[HSE06 at r2SCAN's lattice] monoclinic HfO₂, carbon–magnesium defect pair (CO–MgHf), net charge 0, oxygen site of coordination number 3, defect symmetry C1: bond length C-O (at the defect) = 1.315 Å
[r2SCAN+rVV10] bare W(110), C atom (in C5O5W; bonded to O and W, and to 3 W of the surface; one of 2 alike) of the adsorbed product of the step W(CO)6 → W(CO)5* + CO*, coverage 0.88 per nm² (remark: the product may have lower forms): bond length C-O = 1.39 Å, bond length C-W = 2.22 Å, shortest bond length C-W (to the surface) = 2.10 Å, longest bond length C-W (to the surface) = 2.28 Å, height above the adsorbate-free surface's top heavy atom = 1.4 Å
[r2SCAN] α-quartz SiO2 (P3221), C on Si's site next to C on Si's site, charge +1, C1 symmetry: bond length C-O (the shortest at the defect) = 1.203 Å, mean distance from C to 3 O neighbours (for the defect's C with the longer distance to its nearest O) = 1.280 Å, net spin moment = 1 μB
[r2SCAN+rVV10] bare Ir(111), C atom (in C4O4W; bonded to O and W; one of 3 alike) of reacted W(CO)6 (split into C4O4W (on Ir) and 2 × CO (on Ir)), coverage 0.98 per nm² (remark: other products may be lower): bond length C-O = 1.15 Å, bond length C-W = 2.01 Å, height above the adsorbate-free surface's top heavy atom = 2.9 Å
[r2SCAN+rVV10] amorphous Al₂O₃ with a surface OH density of 7.2 nm⁻², C atom (bonded to O and 3 C) of intact adsorbed tBuOH, θ = 0.90 nm⁻² (remark: one small patch, and a learned potential made the glass; the surface is metastable, as it has a lower form): bond length C-O = 1.47 Å, shortest bond length C-C = 1.51 Å, longest bond length C-C = 1.52 Å, height above the adsorbate-free surface's top heavy atom = 1.0 Å
[r2SCAN+rVV10] bare Ru(0001), C atom (in C3NiO3; bonded to O and Ni, and to Ru of the surface; one of 2 alike) of the adsorbed product of the step Ni(CO)4 → Ni(CO)3* + CO*, coverage 0.99 per nm² (remark: the product may have lower forms): bond length C-O = 1.17 Å, bond length C-Ni = 2.11 Å, bond length C-Ru (to the surface) = 1.91 Å, height above the adsorbate-free surface's top heavy atom = 2.0 Å
[r2SCAN+rVV10] bare Rh(111), C atom (in C4O4W; bonded to O and W; one of 3 alike) of reacted W(CO)6 (split into C4O4W (on Rh) and 2 × CO (on Rh)), coverage 1.01 per nm² (remark: other products may be lower): bond length C-O = 1.14 Å, bond length C-W = 2.03 Å, height above the adsorbate-free surface's top heavy atom = 3.6 Å